Calculations on Be on Al's site in α-AlF3 (R-3c) with DD-RSH-CAM yield a nearest-neighbour Be–F distance, charge state +3 of 1.41 angstrom, an off-center displacement of Be (charge state +3) of 2.19 angstrom, a nearest-neighbour Be–F distance, charge state +1 of 1.48 angstrom, an off-center displacement of Be (charge state +1) of 0.66 angstrom, a nearest-neighbour Be–F distance, charge state 0 of 1.50 angstrom and an off-center displacement of Be (charge state 0) of 0.37 angstrom.